Simulation summary

When the reaction Al(N(CH3)2)3* → Al(N(CH3)2)2* + N(CH3)2* on Al/Cu-terminated η2-CuAl(001) (axes b < c < a) is calculated with rev-vdW-DF2, the transition-state Al–N bond length for the bond being broken is 3.56 Å, the magnitude of the TS imaginary frequency with the slab atoms held fixed is 88 cm-1, the net adsorbate charge at the transition state from Bader analysis is -0.55 e and the zero-point energy correction to the forward activation energy is -0.05 eV.

We ran rev-vdW-DF2 on ligand dissociation (Al(N(CH3)2)3Cl* → Al(N(CH3)2)2Cl* + N(CH3)2*) on the Al termination of Ni2Al3(10-11) and found that its transition-state Al–N bond length for the bond being broken is 2.97 Å, its magnitude of the TS imaginary frequency with the slab atoms held fixed is 96 cm-1, its net adsorbate charge at the transition state from Bader analysis is -1.81 e and its zero-point energy correction to the forward activation energy is -0.09 eV.